DFT results

When a sheet of SnGeH (with Br for the outermost H) is calculated with GGA-PBE, the mean nearest-neighbour distance is 2.503 Å, the vertical distance between the top and bottom atoms is 9.217 Å and the nearest-neighbor distance between a substituted site and the rest of the film is 2.506 Å.

We ran GGA-PBEsol on a (110) slab of B2 CoAl (4.0 Å thick film) and found that its mean nearest-neighbour distance is 2.452 Å, its height difference between the highest and lowest nuclei in the film is 2.276 Å and its shortest interatomic distance is 2.452 Å.

We ran PBE+D3(BJ) on a two-dimensional (2D) nanosheet of monoclinic ordered In0.5Ga0.5Te (Pm) (1-layer) and found that its mean nearest-neighbour distance is 2.648 Å, its vertical distance between the top and bottom atoms is 5.347 Å, its a is 4.174 Å and its b-axis lattice constant is 7.242 Å.

We ran GGA-PBEsol on a (110) slab of Heusler Ni2MnSn (4.2 Å thick film) and found that its mean nearest-neighbour distance is 2.478 Å, its height difference between the highest and lowest nuclei in the film is 2.614 Å and its shortest interatomic distance is 2.436 Å.

We ran GGA-PBEsol on a (11-20) slab of rhombohedral NiS (14.1 Å thick film) and found that its mean nearest-neighbour distance is 2.195 Å, its height difference between the highest and lowest nuclei in the film is 12.76 Å and its shortest interatomic distance is 2.165 Å.

We ran r²SCAN on a (100) slab of monoclinic CsAg3S2 (C2/m) (14.6 Å thick film) and found that its mean nearest-neighbour distance is 2.650 Å, its height difference between the highest and lowest nuclei in the film is 14.88 Å and its shortest interatomic distance is 2.312 Å.

We ran GGA-PBE on a (010) slab of orthorhombic CoNiGeSi (Pmn21) (10.7 Å thick film) and found that its mean nearest-neighbour distance is 2.325 Å, its height difference between the highest and lowest nuclei in the film is 9.902 Å and its shortest interatomic distance is 2.276 Å.

We ran GGA-PBEsol on a (010) slab of monoclinic GeSi2N4 (P21/m) (4.4 Å thick film) and found that its mean nearest-neighbour distance is 1.700 Å, its height difference between the highest and lowest nuclei in the film is 3.670 Å and its shortest interatomic distance is 1.615 Å.

When the (100) surface of In2AlAs3 (I-4m2) (6.4 Å film) is calculated with GGA-PBE, the mean nearest-neighbour distance is 2.580 Å, the height difference between the highest and lowest nuclei in the film is 4.887 Å and the shortest interatomic distance is 2.473 Å.

When a (001) slab of rocksalt ScS (7.7 Å thick film) is calculated with GGA-PBEsol, the mean nearest-neighbour distance is 2.490 Å, the height difference between the highest and lowest nuclei in the film is 5.482 Å and the shortest interatomic distance is 2.392 Å.

When a (010) slab of orthorhombic MoP2 (Cmc21) (16.7 Å thick film) is calculated with GGA-PBEsol, the mean nearest-neighbour distance is 2.268 Å, the height difference between the highest and lowest nuclei in the film is 15.66 Å and the shortest interatomic distance is 2.153 Å.

When a (110) slab of cubic Ti2MoAl (Fm-3m) (6.7 Å thick film) is calculated with GGA-PBEsol, the mean nearest-neighbour distance is 2.659 Å, the height difference between the highest and lowest nuclei in the film is 4.452 Å and the shortest interatomic distance is 2.583 Å.

We ran GGA-PBE on a (100) slab of tetragonal EuAl4 (I4/mmm) (4.3 Å thick film) and found that its mean nearest-neighbour distance is 2.797 Å, its height difference between the highest and lowest nuclei in the film is 2.512 Å and its shortest interatomic distance is 2.658 Å.

We ran DFT-LDA on a (100) slab of tetragonal BiCuSeO (P4/nmm) (5.8 Å thick film) and found that its mean nearest-neighbour distance is 2.277 Å, its height difference between the highest and lowest nuclei in the film is 4.245 Å and its shortest interatomic distance is 2.140 Å.

We ran GGA-PBE on a (001) slab of CoAl6 (t ≈ 13 Å, outermost Al atoms replaced with Ga) and found that its mean nearest-neighbour distance is 2.603 Å, its vertical distance between the top and bottom atoms is 12.09 Å and its nearest-neighbor distance between a substituted site and the rest of the film is 2.712 Å.

We ran GGA-PBE on a (100) slab of orthorhombic ordered InAs0.5Sb0.5 (Pmn21) (4.5 Å thick film) and found that its mean nearest-neighbour distance is 2.688 Å, its height difference between the highest and lowest nuclei in the film is 3.112 Å and its shortest interatomic distance is 2.630 Å.